| Compound | System | Method | Remark | ε(+1/0) − E_VBM(β-Ga2O3) [eV] |
|---|---|---|---|---|
| W on Ga's site near the interface of amorphous SiO2 on β-Ga2O3(-201) | 2.6 Å into the β-Ga2O3 from interface 1 | r²SCAN | one site in one model; one charge is only metastable | 3.17 |